Simulation summary

- gaseous WOI2, N2 bath gas at 100 Pa, reactant at 10 Pa: unimolecular rate theory on PBE0-D3(BJ) (remark: the same calculation in ωB97M-V missed its lab check on main-group rates) log10 of the upper limit to the total single-step unimolecular decomposition rate in s⁻¹ at 100 °C -30.9, log10 of the upper limit to the total single-step unimolecular decomposition rate in s⁻¹ at 200 °C -21.8, log10 of the upper limit to the total single-step unimolecular decomposition rate in s⁻¹ at 300 °C -16.0, log10 of the upper limit to the total single-step unimolecular decomposition rate in s⁻¹ at 400 °C -11.9
- gaseous AlF, N2 bath gas at 100 Pa, reactant at 10 Pa: unimolecular rate theory on ωB97M-V//PBE0-D3(BJ) (remark: this method missed its lab check on main-group rates) log10 of the upper limit to the total single-step unimolecular decomposition rate in s⁻¹ at 100 °C -87.6, log10 of the upper limit to the total single-step unimolecular decomposition rate in s⁻¹ at 200 °C -67.6, log10 of the upper limit to the total single-step unimolecular decomposition rate in s⁻¹ at 300 °C -54.7, log10 of the upper limit to the total single-step unimolecular decomposition rate in s⁻¹ at 400 °C -45.6
- gaseous BF3, N2 bath gas at 100 Pa, reactant at 10 Pa: unimolecular rate theory on CCSD(T)//PBE0-D3(BJ) (remark: the same calculation in ωB97M-V missed its lab check on main-group rates) log10 of the upper limit to the total single-step unimolecular decomposition rate in s⁻¹ at 100 °C -85.1, log10 of the upper limit to the total single-step unimolecular decomposition rate in s⁻¹ at 200 °C -64.3, log10 of the upper limit to the total single-step unimolecular decomposition rate in s⁻¹ at 300 °C -50.8, log10 of the upper limit to the total single-step unimolecular decomposition rate in s⁻¹ at 400 °C -41.4
- gaseous ZnF2, N2 bath gas at 100 Pa, reactant at 10 Pa: unimolecular rate theory on CCSD(T)//PBE0-D3(BJ) (remark: the same calculation in ωB97M-V missed its lab check on main-group rates) log10 of the upper limit to the total single-step unimolecular decomposition rate in s⁻¹ at 100 °C -58.8, log10 of the upper limit to the total single-step unimolecular decomposition rate in s⁻¹ at 200 °C -44.0, log10 of the upper limit to the total single-step unimolecular decomposition rate in s⁻¹ at 300 °C -34.5, log10 of the upper limit to the total single-step unimolecular decomposition rate in s⁻¹ at 400 °C -27.8
- gaseous WCl4, N2 bath gas at 100 Pa, reactant at 10 Pa: unimolecular rate theory on ωB97M-V//PBE0-D3(BJ) (remark: this method missed its lab check on main-group rates) log10 of the upper limit to the total single-step unimolecular decomposition rate in s⁻¹ at 100 °C -33.9, log10 of the upper limit to the total single-step unimolecular decomposition rate in s⁻¹ at 200 °C -23.4, log10 of the upper limit to the total single-step unimolecular decomposition rate in s⁻¹ at 300 °C -16.7, log10 of the upper limit to the total single-step unimolecular decomposition rate in s⁻¹ at 400 °C -12.2
- gaseous O2, N2 bath gas at 100 Pa, reactant at 10 Pa: unimolecular rate theory on CCSD(T)//PBE0-D3(BJ) (remark: the same calculation in ωB97M-V missed its lab check on main-group rates; the program warned about an electronic state) log10 of the upper limit to the total single-step unimolecular decomposition rate in s⁻¹ at 100 °C -59.2, log10 of the upper limit to the total single-step unimolecular decomposition rate in s⁻¹ at 200 °C -45.3, log10 of the upper limit to the total single-step unimolecular decomposition rate in s⁻¹ at 300 °C -36.2, log10 of the upper limit to the total single-step unimolecular decomposition rate in s⁻¹ at 400 °C -29.8
- gaseous Ni(CH2CHCH2)2, N2 bath gas at 100 Pa, reactant at 10 Pa: unimolecular rate theory on CCSD(T)//PBE0-D3(BJ) (remark: the same calculation in ωB97M-V missed its lab check on main-group rates; the fastest channel needs a change of spin, so may be far slower; a large T1 diagnostic) log10 of the upper limit to the total single-step unimolecular decomposition rate in s⁻¹ at 100 °C -28.1, log10 of the upper limit to the total single-step unimolecular decomposition rate in s⁻¹ at 200 °C -18.4, log10 of the upper limit to the total single-step unimolecular decomposition rate in s⁻¹ at 300 °C -12.1, log10 of the upper limit to the total single-step unimolecular decomposition rate in s⁻¹ at 400 °C -7.7, lower bound on decomposition temperature T_dec, defined by a total one-step unimolecular rate of 0.01 s⁻¹ 590 °C
- gaseous HfF4, N2 bath gas at 100 Pa, reactant at 10 Pa: unimolecular rate theory on r2SCAN-D4//PBE0-D3(BJ) (remark: the same calculation in ωB97M-V missed its lab check on main-group rates; faster routes may be missing) log10 of the upper limit to the total single-step unimolecular decomposition rate in s⁻¹ at 100 °C -76.1, log10 of the upper limit to the total single-step unimolecular decomposition rate in s⁻¹ at 200 °C -55.5, log10 of the upper limit to the total single-step unimolecular decomposition rate in s⁻¹ at 300 °C -42.9, log10 of the upper limit to the total single-step unimolecular decomposition rate in s⁻¹ at 400 °C -34.1
- gaseous TaCl3, N2 bath gas at 100 Pa, reactant at 10 Pa: unimolecular rate theory on PBE0-D3(BJ) (remark: the same calculation in ωB97M-V missed its lab check on main-group rates; the fastest channel needs a change of spin, so may be far slower; a ground state's spin is unsure) log10 of the upper limit to the total single-step unimolecular decomposition rate in s⁻¹ at 100 °C -48.6, log10 of the upper limit to the total single-step unimolecular decomposition rate in s⁻¹ at 200 °C -35.6, log10 of the upper limit to the total single-step unimolecular decomposition rate in s⁻¹ at 300 °C -27.2, log10 of the upper limit to the total single-step unimolecular decomposition rate in s⁻¹ at 400 °C -21.3
- gaseous SiH3OCH(CH2N(CH3)2)(CH3), N2 bath gas at 100 Pa, reactant at 10 Pa: unimolecular rate theory on r2SCAN-D4//PBE0-D3(BJ) (remark: the same calculation in ωB97M-V missed its lab check on main-group rates; faster routes may be missing) log10 of the upper limit to the total single-step unimolecular decomposition rate in s⁻¹ at 100 °C -19.6, log10 of the upper limit to the total single-step unimolecular decomposition rate in s⁻¹ at 200 °C -11.0, log10 of the upper limit to the total single-step unimolecular decomposition rate in s⁻¹ at 300 °C -5.3, log10 of the upper limit to the total single-step unimolecular decomposition rate in s⁻¹ at 400 °C -1.2, lower bound on decomposition temperature T_dec, defined by a total one-step unimolecular rate of 0.01 s⁻¹ 380 °C
- gaseous SiCl2, 10 Pa in 100 Pa of N2: unimolecular rate theory on r2SCAN-D4//PBE0-D3(BJ) (remark: the same calculation in ωB97M-V missed its lab check on main-group rates) log10 of the upper limit to the total single-step unimolecular decomposition rate in s⁻¹ at 100 °C -50.0, log10 of the upper limit to the total single-step unimolecular decomposition rate in s⁻¹ at 200 °C -37.4, log10 of the upper limit to the total single-step unimolecular decomposition rate in s⁻¹ at 300 °C -29.2, log10 of the upper limit to the total single-step unimolecular decomposition rate in s⁻¹ at 400 °C -23.5
- gaseous Si2H6, N2 bath gas at 100 Pa, reactant at 10 Pa: unimolecular rate theory on ωB97M(2)//PBE0-D3(BJ) (remark: the same calculation in ωB97M-V missed its lab check on main-group rates) log10 of the upper limit to the total single-step unimolecular decomposition rate in s⁻¹ at 100 °C -14.2, log10 of the upper limit to the total single-step unimolecular decomposition rate in s⁻¹ at 200 °C -8.0, log10 of the upper limit to the total single-step unimolecular decomposition rate in s⁻¹ at 300 °C -4.1, log10 of the upper limit to the total single-step unimolecular decomposition rate in s⁻¹ at 400 °C -1.5, lower bound on decomposition temperature T_dec, defined by a total one-step unimolecular rate of 0.01 s⁻¹ 375 °C
- gaseous SiCl2F2, 10 Pa in 100 Pa of N2: unimolecular rate theory on PBE0-D3(BJ) (remark: the same calculation in ωB97M-V missed its lab check on main-group rates) log10 of the upper limit to the total single-step unimolecular decomposition rate in s⁻¹ at 100 °C -48.3, log10 of the upper limit to the total single-step unimolecular decomposition rate in s⁻¹ at 200 °C -34.8, log10 of the upper limit to the total single-step unimolecular decomposition rate in s⁻¹ at 300 °C -26.1, log10 of the upper limit to the total single-step unimolecular decomposition rate in s⁻¹ at 400 °C -20.1
- gaseous CH2ICHO, N2 bath gas at 100 Pa, reactant at 10 Pa: unimolecular rate theory on r2SCAN-D4//PBE0-D3(BJ) (remark: the same calculation in ωB97M-V missed its lab check on main-group rates; faster routes may be missing) log10 of the upper limit to the total single-step unimolecular decomposition rate in s⁻¹ at 100 °C -9.7, log10 of the upper limit to the total single-step unimolecular decomposition rate in s⁻¹ at 200 °C -4.8, log10 of the upper limit to the total single-step unimolecular decomposition rate in s⁻¹ at 300 °C -1.7, log10 of the upper limit to the total single-step unimolecular decomposition rate in s⁻¹ at 400 °C 0.4, lower bound on decomposition temperature T_dec, defined by a total one-step unimolecular rate of 0.01 s⁻¹ 290 °C
- gaseous RhF3, 10 Pa in 100 Pa of N2: unimolecular rate theory on PBE0-D3(BJ) (remark: the same calculation in ωB97M-V missed its lab check on main-group rates) log10 of the upper limit to the total single-step unimolecular decomposition rate in s⁻¹ at 100 °C -21.2, log10 of the upper limit to the total single-step unimolecular decomposition rate in s⁻¹ at 200 °C -14.2, log10 of the upper limit to the total single-step unimolecular decomposition rate in s⁻¹ at 300 °C -9.8, log10 of the upper limit to the total single-step unimolecular decomposition rate in s⁻¹ at 400 °C -6.8, lower bound on decomposition temperature T_dec, defined by a total one-step unimolecular rate of 0.01 s⁻¹ 660 °C
- gaseous RuCp2, N2 bath gas at 100 Pa, reactant at 10 Pa: unimolecular rate theory on PBE0-D3(BJ) (remark: the same calculation in ωB97M-V missed its lab check on main-group rates) log10 of the upper limit to the total single-step unimolecular decomposition rate in s⁻¹ at 100 °C -47.3, log10 of the upper limit to the total single-step unimolecular decomposition rate in s⁻¹ at 200 °C -33.4, log10 of the upper limit to the total single-step unimolecular decomposition rate in s⁻¹ at 300 °C -24.4, log10 of the upper limit to the total single-step unimolecular decomposition rate in s⁻¹ at 400 °C -18.0
- gaseous CH2CHI, N2 bath gas at 100 Pa, reactant at 10 Pa: unimolecular rate theory on r2SCAN-D4//PBE0-D3(BJ) (remark: the same calculation in ωB97M-V missed its lab check on main-group rates; faster routes may be missing) log10 of the upper limit to the total single-step unimolecular decomposition rate in s⁻¹ at 100 °C -19.3, log10 of the upper limit to the total single-step unimolecular decomposition rate in s⁻¹ at 200 °C -12.4, log10 of the upper limit to the total single-step unimolecular decomposition rate in s⁻¹ at 300 °C -8.0, log10 of the upper limit to the total single-step unimolecular decomposition rate in s⁻¹ at 400 °C -5.0, lower bound on decomposition temperature T_dec, defined by a total one-step unimolecular rate of 0.01 s⁻¹ 540 °C
- gaseous cyclo[CH(CH3)CH2CH2CH2CH2], N2 bath gas at 100 Pa, reactant at 10 Pa: unimolecular rate theory on ωB97M(2)//PBE0-D3(BJ) (remark: the same calculation in ωB97M-V missed its lab check on main-group rates; faster routes may be missing) log10 of the upper limit to the total single-step unimolecular decomposition rate in s⁻¹ at 100 °C -32.3, log10 of the upper limit to the total single-step unimolecular decomposition rate in s⁻¹ at 200 °C -21.4, log10 of the upper limit to the total single-step unimolecular decomposition rate in s⁻¹ at 300 °C -14.3, log10 of the upper limit to the total single-step unimolecular decomposition rate in s⁻¹ at 400 °C -9.3, lower bound on decomposition temperature T_dec, defined by a total one-step unimolecular rate of 0.01 s⁻¹ 630 °C
- gaseous N2H4, N2 bath gas at 100 Pa, reactant at 10 Pa: unimolecular rate theory on ωB97M-V//PBE0-D3(BJ) (remark: this method missed its lab check on main-group rates; faster routes may be missing) log10 of the upper limit to the total single-step unimolecular decomposition rate in s⁻¹ at 100 °C -24.6, log10 of the upper limit to the total single-step unimolecular decomposition rate in s⁻¹ at 200 °C -16.7, log10 of the upper limit to the total single-step unimolecular decomposition rate in s⁻¹ at 300 °C -11.6, log10 of the upper limit to the total single-step unimolecular decomposition rate in s⁻¹ at 400 °C -8.0, lower bound on decomposition temperature T_dec, defined by a total one-step unimolecular rate of 0.01 s⁻¹ 695 °C
- gaseous RuCl2(CO)3, N2 bath gas at 100 Pa, reactant at 10 Pa: unimolecular rate theory on PBE0-D3(BJ) (remark: the same calculation in ωB97M-V missed its lab check on main-group rates; faster routes may be missing) log10 of the upper limit to the total single-step unimolecular decomposition rate in s⁻¹ at 100 °C 6.8, log10 of the upper limit to the total single-step unimolecular decomposition rate in s⁻¹ at 200 °C 6.9, log10 of the upper limit to the total single-step unimolecular decomposition rate in s⁻¹ at 300 °C 6.8, log10 of the upper limit to the total single-step unimolecular decomposition rate in s⁻¹ at 400 °C 6.4
- gaseous NiCp2, N2 bath gas at 100 Pa, reactant at 10 Pa: unimolecular rate theory on ωB97M-V//PBE0-D3(BJ) (remark: this method missed its lab check on main-group rates; unsure, as CCSD(T) disagrees) log10 of the upper limit to the total single-step unimolecular decomposition rate in s⁻¹ at 100 °C -26.2, log10 of the upper limit to the total single-step unimolecular decomposition rate in s⁻¹ at 200 °C -16.3, log10 of the upper limit to the total single-step unimolecular decomposition rate in s⁻¹ at 300 °C -10.0, log10 of the upper limit to the total single-step unimolecular decomposition rate in s⁻¹ at 400 °C -5.5, lower bound on decomposition temperature T_dec, defined by a total one-step unimolecular rate of 0.01 s⁻¹ 505 °C
- gaseous C2H6, N2 bath gas at 100 Pa, reactant at 10 Pa: unimolecular rate theory on ωB97M-V//PBE0-D3(BJ) (remark: this method missed its lab check on main-group rates; faster routes may be missing) log10 of the upper limit to the total single-step unimolecular decomposition rate in s⁻¹ at 100 °C -35.4, log10 of the upper limit to the total single-step unimolecular decomposition rate in s⁻¹ at 200 °C -24.4, log10 of the upper limit to the total single-step unimolecular decomposition rate in s⁻¹ at 300 °C -17.4, log10 of the upper limit to the total single-step unimolecular decomposition rate in s⁻¹ at 400 °C -12.5
- gaseous Ir(cod)Cp, 10 Pa in 100 Pa of N2, cod: 1,5-cyclooctadiene: unimolecular rate theory on ωB97M(2)//PBE0-D3(BJ) (remark: the same calculation in ωB97M-V missed its lab check on main-group rates; faster routes may be missing) log10 of the upper limit to the total single-step unimolecular decomposition rate in s⁻¹ at 100 °C -36.6, log10 of the upper limit to the total single-step unimolecular decomposition rate in s⁻¹ at 200 °C -25.1, log10 of the upper limit to the total single-step unimolecular decomposition rate in s⁻¹ at 300 °C -17.7, log10 of the upper limit to the total single-step unimolecular decomposition rate in s⁻¹ at 400 °C -12.4, lower bound on decomposition temperature T_dec, defined by a total one-step unimolecular rate of 0.01 s⁻¹ 750 °C
- gaseous HfBr3, N2 bath gas at 100 Pa, reactant at 10 Pa: unimolecular rate theory on CCSD(T)//PBE0-D3(BJ) (remark: the same calculation in ωB97M-V missed its lab check on main-group rates) log10 of the upper limit to the total single-step unimolecular decomposition rate in s⁻¹ at 100 °C -44.4, log10 of the upper limit to the total single-step unimolecular decomposition rate in s⁻¹ at 200 °C -32.3, log10 of the upper limit to the total single-step unimolecular decomposition rate in s⁻¹ at 300 °C -24.5, log10 of the upper limit to the total single-step unimolecular decomposition rate in s⁻¹ at 400 °C -19.1
- gaseous Al(Me-amd)I2, 10 Pa in 100 Pa of N2, Me-amd: N,N'-dimethylacetamidinate: unimolecular rate theory on r2SCAN-D4//PBE0-D3(BJ) (remark: the same calculation in ωB97M-V missed its lab check on main-group rates) log10 of the upper limit to the total single-step unimolecular decomposition rate in s⁻¹ at 100 °C -20.0, log10 of the upper limit to the total single-step unimolecular decomposition rate in s⁻¹ at 200 °C -12.8, log10 of the upper limit to the total single-step unimolecular decomposition rate in s⁻¹ at 300 °C -8.2, log10 of the upper limit to the total single-step unimolecular decomposition rate in s⁻¹ at 400 °C -4.9, lower bound on decomposition temperature T_dec, defined by a total one-step unimolecular rate of 0.01 s⁻¹ 520 °C
- gaseous Ir(acac)3, 10 Pa in 100 Pa of N2, acac: acetylacetonate: unimolecular rate theory on PBE0-D3(BJ) (remark: the same calculation in ωB97M-V missed its lab check on main-group rates) log10 of the upper limit to the total single-step unimolecular decomposition rate in s⁻¹ at 100 °C -20.6, log10 of the upper limit to the total single-step unimolecular decomposition rate in s⁻¹ at 200 °C -11.5, log10 of the upper limit to the total single-step unimolecular decomposition rate in s⁻¹ at 300 °C -5.6, log10 of the upper limit to the total single-step unimolecular decomposition rate in s⁻¹ at 400 °C -1.4, lower bound on decomposition temperature T_dec, defined by a total one-step unimolecular rate of 0.01 s⁻¹ 385 °C
- gaseous AlI3, N2 bath gas at 100 Pa, reactant at 10 Pa: unimolecular rate theory on PBE0-D3(BJ) (remark: the same calculation in ωB97M-V missed its lab check on main-group rates; faster routes may be missing) log10 of the upper limit to the total single-step unimolecular decomposition rate in s⁻¹ at 100 °C -31.3, log10 of the upper limit to the total single-step unimolecular decomposition rate in s⁻¹ at 200 °C -20.9, log10 of the upper limit to the total single-step unimolecular decomposition rate in s⁻¹ at 300 °C -15.2, log10 of the upper limit to the total single-step unimolecular decomposition rate in s⁻¹ at 400 °C -11.2
- gaseous HN(CH3)2, N2 bath gas at 100 Pa, reactant at 10 Pa: unimolecular rate theory on r2SCAN-D4//PBE0-D3(BJ) (remark: the same calculation in ωB97M-V missed its lab check on main-group rates) log10 of the upper limit to the total single-step unimolecular decomposition rate in s⁻¹ at 100 °C -23.8, log10 of the upper limit to the total single-step unimolecular decomposition rate in s⁻¹ at 200 °C -15.1, log10 of the upper limit to the total single-step unimolecular decomposition rate in s⁻¹ at 300 °C -9.6, log10 of the upper limit to the total single-step unimolecular decomposition rate in s⁻¹ at 400 °C -5.8, lower bound on decomposition temperature T_dec, defined by a total one-step unimolecular rate of 0.01 s⁻¹ 550 °C
- gaseous Mo(C6H6)2, N2 bath gas at 100 Pa, reactant at 10 Pa: unimolecular rate theory on PBE0-D3(BJ) (remark: the same calculation in ωB97M-V missed its lab check on main-group rates) log10 of the upper limit to the total single-step unimolecular decomposition rate in s⁻¹ at 100 °C -28.5, log10 of the upper limit to the total single-step unimolecular decomposition rate in s⁻¹ at 200 °C -18.5, log10 of the upper limit to the total single-step unimolecular decomposition rate in s⁻¹ at 300 °C -12.0, log10 of the upper limit to the total single-step unimolecular decomposition rate in s⁻¹ at 400 °C -7.5, lower bound on decomposition temperature T_dec, defined by a total one-step unimolecular rate of 0.01 s⁻¹ 580 °C
- gaseous WOCl, 10 Pa in 100 Pa of N2: unimolecular rate theory on CCSD(T)//PBE0-D3(BJ) (remark: the same calculation in ωB97M-V missed its lab check on main-group rates; spin-orbit coupling is treated only roughly; a ground state's spin is unsure) log10 of the upper limit to the total single-step unimolecular decomposition rate in s⁻¹ at 100 °C -49.0, log10 of the upper limit to the total single-step unimolecular decomposition rate in s⁻¹ at 200 °C -36.6, log10 of the upper limit to the total single-step unimolecular decomposition rate in s⁻¹ at 300 °C -28.6, log10 of the upper limit to the total single-step unimolecular decomposition rate in s⁻¹ at 400 °C -23.0
- gaseous NbF4, 10 Pa in 100 Pa of N2: unimolecular rate theory on PBE0-D3(BJ) (remark: the same calculation in ωB97M-V missed its lab check on main-group rates; a ground state's spin is unsure) log10 of the upper limit to the total single-step unimolecular decomposition rate in s⁻¹ at 100 °C -58.6, log10 of the upper limit to the total single-step unimolecular decomposition rate in s⁻¹ at 200 °C -42.7, log10 of the upper limit to the total single-step unimolecular decomposition rate in s⁻¹ at 300 °C -32.4, log10 of the upper limit to the total single-step unimolecular decomposition rate in s⁻¹ at 400 °C -25.3
- gaseous CH2CCHCCH, N2 bath gas at 100 Pa, reactant at 10 Pa: unimolecular rate theory on r2SCAN-D4//PBE0-D3(BJ) (remark: the same calculation in ωB97M-V missed its lab check on main-group rates; faster routes may be missing) log10 of the upper limit to the total single-step unimolecular decomposition rate in s⁻¹ at 100 °C -26.9, log10 of the upper limit to the total single-step unimolecular decomposition rate in s⁻¹ at 200 °C -17.7, log10 of the upper limit to the total single-step unimolecular decomposition rate in s⁻¹ at 300 °C -11.7, log10 of the upper limit to the total single-step unimolecular decomposition rate in s⁻¹ at 400 °C -7.5, lower bound on decomposition temperature T_dec, defined by a total one-step unimolecular rate of 0.01 s⁻¹ 595 °C